compound  symmetry  system  theory  remark  E_vac − E_CBM [eV]
SrOs2O6  P-31m  (11-20) surface, 10.6 Å film  r2SCAN+D3(BJ)-ATM  doubtful: the cells may differ in a second way, such as a distortion that only some of them made, so their differences needn't come from the stated change  4.56
monoclinic zinc molybdate (ZnMoO4)  C2/c, No. 15  free-standing 2D crystal, 2-layer  r2SCAN  -  4.89
rhombohedral MgCdSeTe  R3m, No. 160  (11-20) facet, slab thickness = 4.4 Å  PBEsol  -  3.37
monoclinic BaSrPtO3  C2/m, No. 12  (100) facet, slab thickness = 6.5 Å  PBEsol  -  1.65
rhombohedral Ga2NAs  R3m, No. 160  (11-20) facet, slab thickness = 7.2 Å  r2SCAN+rVV10  -  4.40
tetragonal Rb2SiH5F  I4mm, No. 107  (100) facet, slab thickness = 5.7 Å  r2SCAN  -  1.18
trigonal lanthanum lutetium oxide (LaLuO3)  P3m1, No. 156  (11-20) facet, slab thickness = 5.6 Å  r2SCAN  -  1.16
monoclinic Pb3Se2Te  P2/m, No. 10  (110) facet, slab thickness = 7.6 Å  PBEsol  -  4.17
ThTlTe2Br  P21/m  (010) surface, 8.9 Å film  N12-SX  -  3.27
rhombohedral Al5PAsSb3  R3m, No. 160  (11-20) facet, slab thickness = 4.2 Å  HSE12  -  3.43
barium thioaluminate (BaAl2S4)  -  (100)-cut slab, ~8 Å thick, indexed on the ordered crystal's axes, outermost S replaced by Te  r2SCAN  -  3.13
monoclinic Sr3In2As4  C2/m, No. 12  (010) facet, slab thickness = 8.7 Å  HSE12s  -  2.97
triclinic CsSnSe3  P-1, No. 2  (100) facet, slab thickness = 11.8 Å  HSE06  -  3.47
As2Se3  C2/m  sheet, 1 layer  r2SCAN+rVV10  -  4.37
HgAsP  -  (11-20)-cut slab, around 9 Å in thickness, indices relative to the ordered structure's axes  HSE06  doubtful: this k-mesh is coarse for a metal  4.41
tetragonal In2PbF4  I4/mmm, No. 139  free-standing 2D crystal, 1-layer  r2SCAN+rVV10  -  2.58
HfSn4SSe9  -  sheet  PBEsol  doubtful  5.56
barium hexafluorotitanate (BaTiF6)  -  (11-20)-cut slab, thickness t ≈ 7 Å  HSE06  -  3.89
MgPSe3  -  sulfur replacing selenium in a sheet, substituted fraction x = 1/24  PBEsol  -  3.92
InNbO4  P2/c  (010) surface, 5.8 Å film  r2SCAN+SOC  -  3.92
orthorhombic Cd2STe  Pmn21, No. 31  (100) facet, slab thickness = 13.1 Å  HSE06  -  3.93
tetragonal PbB2Se4  I422, No. 97  (100) facet, slab thickness = 14.8 Å  r2SCAN+rVV10  -  3.80
In3AsS3  Cm  (010) surface, 10.1 Å film  HSE03  -  4.34
CaCo4Sn6  -  (001)-cut slab, ~9 Å thick, indexed on the ordered crystal's axes, outermost Sn replaced by Ge  PBEsol  -  4.70
tetragonal HfWO4  I41md, No. 109  (110) facet, slab thickness = 4.8 Å  WC  -  4.31
MoTlOCl4  C2  sheet, 2 layers  HSE12s  -  5.37
half-Heusler lithium zinc arsenide  F-43m, No. 216  (110) facet, slab thickness = 16.6 Å  HISS+SOC  -  2.72
VSe2H  -  free-standing 2D crystal  LDA  -  4.63
rhombohedral CdHgO2  R-3m, No. 166  (11-20) facet, slab thickness = 7.0 Å  PBEsol  -  4.57
Ca4AuAgN2  Amm2  (010) surface, 7.0 Å film  r2SCAN  -  3.09
tetragonal Tl2CdGeS4  I-42m, No. 121  (100) facet, slab thickness = 3.8 Å  r2SCAN  -  4.58
tetragonal Sr3Ga2O6  I4/mmm, No. 139  (101) facet, slab thickness = 11.3 Å  vdW-DF2  -  3.60